formula  system  theory  remark  initial-state In 1s core-level binding energy shift relative to the In average in the defect-free film [eV]  ΔEB(In 1s, initial state) with respect to the same site in the defect-free cell [eV]
InGaZnO₄ (amorphous, low density, 4.75 g/cm³)  In atom (with a share of the trapped electrons; neighbours O at 2.13, 2.16, 2.16 and 2.20 Å; nearest metal In at 2.84 Å; 1.89 Å from the defect) at an O vacancy holding one H (charge -1; as H on metal; the missing O was bonded to 3 In; nearest metals In at 1.6 Å, In at 1.9 Å, In at 2.1 Å, Zn at 3.0 Å and Zn at 3.3 Å)  r²SCAN  not checked against measurements; a learned potential made the glass; it may ionize in a larger cell; metals trap two of the electrons, and in HSE06 such forms are almost never as stable as charge +1; without the cell's charged background, about 0.2 eV higher per unit of positive charge; with the core hole its sign may differ  -0.36  0.20